| Crystal | Symmetry | Theory | Result |
|---|---|---|---|
| orthorhombic Mn3Al2B2 | #65 | r2SCAN | formation energy -0.35 eV/atom |
| hexagonal CaHgC4 | #191 | r2SCAN+rVV10 | volume 14.1 Å³/atom |